{"formula": "(Y,Ce):Hf0.5Zr0.5O2, tetragonal P42/nmc, 6.25% Y plus 3.12% Ce cation-site substitution with compensating vacancies on 1.56% of O sites", "case": "stress-free, one quasi-random Zr15Hf14Y2CeO63 cell", "xc": "PBEsol", "shortest axis of the pseudocubic unit cell [Å]": 5.088, "intermediate pseudocubic lattice parameter [Å]": 5.104, "longest pseudocubic lattice parameter [Å]": 5.154}